Crystal, Symmetry, Functional, Enthalpy of formation [eV atom⁻¹]
tetragonal TiAuGa2, "P4/mmm, No. 123", r²SCAN, -0.42